Simulation summary

Mn5Ti(PO4)6 (space group P1) was studied in r²SCAN+U, where its electrons per atom (filled shells, O 2p) equals 5.1 and its band centre from the valence band top (filled shells, O 2p) equals -3.79 eV. Sc₂Zr₃ (space group R3̄m, No. 166) was studied in DFT (r2SCAN), where its formation energy equals 0.08 eV/atom. Zr₈Ag (space group I4/mmm, No. 139) was studied in DFT (r2SCAN), where its field gradient Vzz (Ag) equals 8.07 ×10²¹ V/m² and its field gradient's asymmetry (Ag) equals 0.00. Within r²SCAN+U, cubic RbNiF3 (space group Pm-3m) is found to have a bulk over shear modulus of 1.79, a longitudinal sound speed of 5.48 km/s, a transverse sound speed of 3.10 km/s, a mean sound speed of 3.45 km/s, a Debye temperature of 431 K and a minimum lattice thermal conductivity of 1.1 W/(m K). Experimentally, RbNiF3 (P63/mmc) has a Debye temperature of 325 K (single crystal, calorimetric, low temperature, lattice part after subtracting calculated spin-wave specific heat, ac calorimetry). Within DFT (r2SCAN), Zr3RhZn2 (space group P4/mmm) is found to have an elastic constant (C11) of 172 GPa, an elastic constant (C12) of 119 GPa, an elastic constant (C13) of 110 GPa, an elastic constant (C33) of 161 GPa, an elastic constant (C44) of 41.5 GPa and an elastic constant (C66) of 64.3 GPa. Within DFT (r2SCAN), MgRhCuGa (space group Pmmm, No. 47) is found to have an interband ε2 (3 eV) of 12 and an interband ε2 (5 eV) of 9.2. Within DFT (r2SCAN), Cu₃Au₃Al₂ (space group Immm, No. 71) is found to have a mean Bader basin volume (Cu) of 12.9 Å³, a mean Bader basin volume (Au) of 21.8 Å³ and a mean Bader basin volume (Al) of 6.6 Å³. Within DFT (r2SCAN), AuGeS (space group Pca2₁, No. 29) is found to have an absorption of a small sphere in water (400 to 700 nm) of 14 μm²/μm³ and an absorption of a small sphere in water (700 to 1350 nm) of 5.2 μm²/μm³. Within DFT (r2SCAN), LiHg₂IO₆ (space group R3̄, No. 148) is found to have a mean Bader charge (Li) of 0.92 e, a mean Bader charge (Hg) of 1.15 e, a mean Bader charge (I) of 3.58 e and a mean Bader charge (O) of -1.13 e. SrSiP₂ (space group C2/c, No. 15) was studied in DFT (r2SCAN), where its distance to the next valence band equals 0.00 eV. Within DFT (r2SCAN), BaCuAuP (space group P4/nmm, No. 129) is found to have a states at the Fermi level of 0.44 per eV per atom. Within r²SCAN+rVV10, Ba4AgZn (space group P4/mmm) is found to have a reflectance (450 nm) of 44 %, a reflectance (550 nm) of 47 %, a reflectance (633 nm) of 53 % and a reflectance (650 nm) of 55 %.